Simulation summary

We ran PBE on SnZrGe2Si2N8 (Pm) (-3% biaxial strain in the (010) plane) and found that its lattice constant a is 8.020 angstrom, its lattice parameter b is 3.189 angstrom, its c lattice constant is 8.057 angstrom, its mass per unit volume is 4.854 g/cc, its average nearest-neighbor distance is 1.814 angstrom and its minimum first-shell distance around Sn is 1.995 angstrom. When Hf₂ZrNiSi₄ (No. 6) is calculated with PBE, the mean atomic volume is 16.6 Å³/atom. When AlB₃N₂As₂ (No. 25) is calculated with r2SCAN, the reciprocal of the direction-averaged inverse hole effective mass is 0.360 m0. When Ga₄PAsSb₂ (No. 82) is calculated with MACE-MPA-0 (machine-learned potential), the bulk modulus is 56 GPa.